Crystal; Symmetry; Method; Result
orthorhombic AgYF4; Cmmm; r2SCAN meta-GGA; "minimum yttrium–fluorine bond distance d_min 2.13 Å; minimum silver–fluorine bond distance d_min 2.41 Å"
Rb2AuSbBr6; P1; r2SCAN+rVV10; "minimum gold–bromine bond distance d_min 2.40 Å; minimum antimony–bromine bond distance d_min 2.64 Å; minimum rubidium–bromine bond distance d_min 3.39 Å"
monoclinic CoBaNaF6; P2_1/c; r2SCAN+U; "minimum cobalt–fluorine bond distance d_min 1.84 Å; minimum sodium–fluorine bond distance d_min 2.24 Å; minimum barium–fluorine bond distance d_min 2.58 Å"
ζ-diiron carbide; -; r2SCAN meta-GGA; minimum iron–carbon bond distance d_min 1.92 Å
NaAgCaF4; Imma; r2SCAN meta-GGA; "minimum calcium–fluorine bond distance d_min 2.22 Å; minimum sodium–fluorine bond distance d_min 2.25 Å; minimum silver–fluorine bond distance d_min 2.28 Å"
monoclinic Zr4HfMg; P2_1/m; r2SCAN meta-GGA; "closest Zr–Zr contact distance 3.08 Å; minimum hafnium–zirconium bond distance d_min 3.12 Å; closest Mg–Mg contact distance 3.19 Å"
monoclinic NiSe3O9; Cc; r2SCAN+U; "minimum selenium–oxygen bond distance d_min 1.59 Å; minimum nickel–oxygen bond distance d_min 2.03 Å"
tetragonal WZr10Sb5; I422; r2SCAN meta-GGA; "minimum tungsten–antimony bond distance d_min 2.82 Å; closest Zr–Zr contact distance 2.82 Å; minimum zirconium–tungsten bond distance d_min 2.90 Å; minimum zirconium–antimony bond distance d_min 2.93 Å"
MoSbO5; P21/c; r2SCAN+U; "minimum molybdenum–oxygen bond distance d_min 1.82 Å; minimum antimony–oxygen bond distance d_min 1.91 Å"
tetragonal Cu3Si (tricopper silicide); I4/mmm; r2SCAN meta-GGA; "closest Cu–Cu contact distance 2.52 Å; minimum copper–silicon bond distance d_min 2.52 Å"
monoclinic K2CoCl4 (potassium tetrachlorocobaltate); P2_1/m; r2SCAN+U+rVV10; "minimum cobalt–chlorine bond distance d_min 2.26 Å; minimum potassium–chlorine bond distance d_min 3.07 Å"
Pd3Te4; Fd-3m; r2SCAN+rVV10; minimum palladium–tellurium bond distance d_min 2.61 Å
rhombohedral Ni9MgLa2; R3m; r2SCAN meta-GGA; "closest Ni–Ni contact distance 2.42 Å; minimum magnesium–nickel bond distance d_min 2.83 Å; minimum lanthanum–nickel bond distance d_min 2.87 Å"
tetragonal Ga3Ir4MgCa2; P-4m2; r2SCAN meta-GGA; "minimum iridium–gallium bond distance d_min 2.45 Å; minimum magnesium–iridium bond distance d_min 2.55 Å; minimum calcium–gallium bond distance d_min 3.19 Å"
tetragonal Rh2LaSrN2; P-4m2; r2SCAN meta-GGA; "minimum rhodium–nitrogen bond distance d_min 1.90 Å; minimum lanthanum–nitrogen bond distance d_min 2.64 Å; minimum strontium–nitrogen bond distance d_min 2.73 Å"
TaGaAs; P4/nmm; r2SCAN meta-GGA; "closest Ga–Ga contact distance 2.51 Å; minimum tantalum–arsenic bond distance d_min 2.68 Å"
trigonal KCsTeO3; P-3m1; r2SCAN meta-GGA; "minimum tellurium–oxygen bond distance d_min 1.86 Å; minimum potassium–oxygen bond distance d_min 2.73 Å; minimum cesium–oxygen bond distance d_min 3.29 Å"
monoclinic BaSe3 (barium triselenide); Pc; r2SCAN+rVV10; "closest Se–Se contact distance 2.37 Å; minimum barium–selenium bond distance d_min 3.24 Å"
FeGe2; P4/mmm; r2SCAN meta-GGA; "closest Ge–Ge contact distance 2.50 Å; minimum iron–germanium bond distance d_min 2.52 Å"
orthorhombic RuTa2Sc; Immm; r2SCAN meta-GGA; "minimum tantalum–ruthenium bond distance d_min 2.74 Å; minimum scandium–ruthenium bond distance d_min 2.77 Å"
Rb6Cu2O5; Cm; r2SCAN meta-GGA; "minimum copper–oxygen bond distance d_min 1.84 Å; minimum rubidium–oxygen bond distance d_min 2.70 Å"
tetragonal YLiOTe; P4/nmm; r2SCAN meta-GGA; "minimum yttrium–oxygen bond distance d_min 2.27 Å; minimum lithium–tellurium bond distance d_min 2.72 Å"
Nb4InGaC2; P-6m2; r2SCAN meta-GGA; "minimum niobium–carbon bond distance d_min 2.18 Å; minimum niobium–gallium bond distance d_min 2.83 Å; minimum niobium–indium bond distance d_min 3.04 Å"
CaMnF5; P21/c; r2SCAN+U; "minimum manganese–fluorine bond distance d_min 1.83 Å; minimum calcium–fluorine bond distance d_min 2.22 Å"